DFT results

In4GeBi2Te (space group I-42m) by HSE06 => calculated bandgap 0.00 eV
monoclinic Cd3 Cl1 F5 (space group P2/m) by r²SCAN+rVV10 => bulk modulus K 86 GPa
orthorhombic BaZn₂As₂ by the study of doping limits (r²SCAN+rVV10, against HSE06's band edges) => p-type pinning energy relative to the VBM -0.96 eV, E_CBM − E_pin for n-type doping -0.05 eV
monoclinic Bi24 Sb7 Te48 Ti1 (space group Cm) by r²SCAN+rVV10 (remark: the magnetic order is undecided) => net magnetic moment μ 0.01 μB/atom
Hf14ZrWO32 (space group P1) by r²SCAN => shear modulus of elasticity 103 GPa, E 266 GPa
trigonal Al16 Mn1 O64 Si16 Sr7 (space group P3̄) by HSE06 => calculated bandgap 6.25 eV
triclinic As2 Cu5 O10 (space group P1̄), (112) surface plane by r²SCAN+U (remark: may be polar) => γ_surf 0.57 J/m²
monoclinic N2 Na1 Ta1 (space group P2/c) by r²SCAN => ΔHf -1.12 eV/atom
rhombohedral Ba3 Bi2 S4 Te2 (space group R3̄m) by r²SCAN+rVV10 => net magnetic moment μ 0.00 μB/atom
BiInTa2O8 (space group P-1) by r²SCAN => net magnetic moment μ 0.00 μB/atom
monoclinic Ba3 Ga1 Ir2 (space group P2₁/c) by r²SCAN => D_calc 7.43 g cm⁻³, formation energy with respect to competing phases 29 meV/atom, atomisation energy per atom 4.25 eV/atom, N(EF) 0.50 per eV per atom
LiRh (space group Pm-3m) by r²SCAN (remark: the magnetic order is undecided) => net magnetic moment μ 0.18 μB/atom
monoclinic Ta1 Ti4 V1 (space group C2/m), (010) surface plane, slab: large by RPBE (remark: relaxed again into space group P2_1/m) => ΔE_O (RPBE) -2.973 eV
monoclinic Ge1 Hf1 O5 Sr1 (space group C2/c), Br incorporated on the O sublattice (Br_O) by the study of a defect in HSE06 (with r²SCAN's lattice and size correction) => HSE06 donor charge transition level below the conduction band minimum 1.33 eV, defect acceptor ionization energy EA − EV calculated with HSE06 4.18 eV, HSE06 ionization energy of the deepest defect level, measured from the nearer band edge 1.33 eV
ThSi2-type yttrium disilicide (space group I4₁/amd), (112) surface plane, slab: large by RPBE => ΔE_H (RPBE) 0.01 eV
cubic Ni1 U1 (space group I2₁3), (100) surface plane, slab: large by r²SCAN => S adsorption energy (r2SCAN) -3.013 eV